First-principles data

- rhombohedral GeTe in R3m, cleavage along the (0001) plane, polar rhombohedral structure, cut between atomic planes 2.24 Å apart, with Ge outermost on one side and Te on the other: PBEsol on rescaled r2SCAN geometries (remark: not checked against measurements; may depend on the slab's thickness) rigid W_sep (both faces together, unrelaxed) 0.767 J m⁻²